crystal, symmetry, theory, result
Hf₂ZrIn, "P4/mmm, #123", revTPSS, density of states within about 0.2 eV of the Fermi level 0.872 states/eV per atom; mean Fermi velocity 3.393 10⁵ m/s
CaYS₂, "P6₃/mmc, #194", LDA (VWN), density of states within about 0.2 eV of the Fermi level 0.354 states/eV per atom